Simulation summary

At the RPBE level, the (001) surface of Ti2GeSi3 (space group P2/c) (8.6 Å film) (remark: doubtful: it includes the strain energy of another functional's geometry) shows a specific surface energy of 1.55 J m-2.
At the PBE0@PBE level, the (100) ordered Sn0.5Ge0.5O2 surface (space group P-421m) (9.3 Å film) shows a calculated lowest direct band-gap energy E_dir of 3.732 eV.
According to MACE-MPA-0 (machine-learned potential), ordered Sn0.5Ge0.5Se0.5Te0.5 (space group R3m) has a single-crystal elastic constant C44 of 15.93 GPa, a ν (Hill average) of 0.294, a polycrystalline longitudinal elastic wave velocity v_l of 2.838 km/s, a transverse acoustic velocity v_T in polycrystalline form of 1.534 km/s and a Debye temperature derived from elastic moduli of 166.6 K.
At the DFT (r2SCAN) level, the (010) TiTaGe2 surface (space group Amm2) (4.5 Å film) shows an electronic density of states near the Fermi level (within about 0.2 eV) of 0.930 states/eV per atom.
At the DFT (PBEsol) level, the (010) surface of HfZrO4 (space group Pc) (15.1 Å film) shows an ionization energy of 7.09 eV.
At the DFT (r2SCAN) level, an I dopant on a Se site (I_Se) in ordered CdSe0.5Te0.5 (space group R3m) (1 in 7) (remark: doubtful: it includes the strain energy of another functional's geometry) shows a ΔE_sub of 1.02 eV.
According to DFT (PBEsol), the (11-20) Ga2NAs surface (space group R3m) (3.6 Å film) has an average nearest-neighbor distance of 1.990 Å, a slab thickness between the outermost nuclei of 2.843 Å and a shortest interatomic distance d_min of 1.852 Å.
At the DFT (r2SCAN) level, Pd6Si2Ge (space group P-6) (remark: doubtful: it includes the strain energy of another functional's geometry) shows a formation energy from the elements of -0.64 eV/atom.
At the MACE-MPA-0 (machine-learned potential) level, a neutral vacancy on the Ca sublattice (V_Ca) in sodalite-type Ca4Al6O13 (46-atom cell, from the pure elements) shows a defect formation energy of 7.29 eV.
According to DFT (PBEsol), a neutral Ba vacancy in Ba2ZrTiO6 (space group Fm-3m) (40-atom cell) has an average displacement of first-nearest-neighbor atoms away from the defect site of 0.073 Å and a maximum host-atom displacement of 0.075 Å.
At the MACE-MPA-0 (machine-learned potential) level, Zr substituting for Nb in TiNbC (space group P3m1) (1 in 9) shows a ΔE_sub of 0.17 eV.
At the optB88-vdW level, the (001) rocksalt ScN surface (space group Fm-3m) (13.6 Å film) shows an electron affinity (EA) of 3.51 eV.
According to DFT (PBEsol), CuAl2O4 spinel has a formation energy from the elements of -2.32 eV/atom. Experimentally, it has a formation enthalpy of -1823 kJ/mol (298 K).
At the DFT (PBE) level, the (010) surface of MoGeSi (space group P21/m) (6.8 Å film) shows an electronic density of states near the Fermi level (within about 0.2 eV) of 0.374 states/eV per atom.
At the DFT (LDA) level, a 2D form of BiSbS3 (space group R3m) (2 layers) (remark: doubtful) shows an ionization energy of 5.91 eV.
According to DFT (PBE), the (110) ordered Mg0.75Zn0.25O surface (space group P4/mmm) (8.5 Å film) has a calculated bandgap of 2.70 eV.
At the HSEsol level, Cu4BiSb3S8 (space group Pm) shows a calculated bandgap of 1.33 eV.
According to PBE+D3(BJ), a 2D form of Sb2Te3 (space group R-3m) (2 layers) has an ionization energy of 4.64 eV.
At the DFT (r2SCAN) level, a neutral As vacancy (next to 4 In) in In2AlAs3 (space group I-4m2) (30-atom cell) (remark: doubtful: the moment doesn't fit the electron count, so bands are partly filled on this k-mesh) shows a total spin magnetic moment of the cell of 0.742 μ_B and a highest spin moment of any atom of 0.047 μ_B.
At the PBEsol+U level, the (110) rutile TiO2 surface (9.7 Å film) shows an electron affinity (EA) of 5.46 eV. Experiment gives TiO2 (rutile, P42/mnm) an electron affinity of 4 eV.
According to DFT (r2SCAN), a neutral Li interstitial in ZnGeAs2 (space group R3m) (28-atom cell, from the pure elements) (remark: doubtful: it includes the strain energy of another functional's geometry) has a defect formation energy of -0.84 eV.
At the DFT (PBEsol) level, the (100) RuS2 surface (space group Pnnm) (9.0 Å film) shows an average nearest-neighbor distance of 2.194 Å, a slab thickness between the outermost nuclei of 8.411 Å and a shortest interatomic distance d_min of 2.103 Å.
According to DFT (PBEsol), ordered Ta0.2Nb0.8N (space group Amm2) has a lattice parameter along the a axis of 2.859 Å, a cell parameter along the b axis of 2.933 Å and a cell length c of 25.39 Å.
According to DFT (LDA), Ta substituting for Ti in C49 TiSi2 (space group Cmcm) (1 in 10) has an electronic density of states near the Fermi level (within about 0.4 eV) of 0.294 states/eV per atom.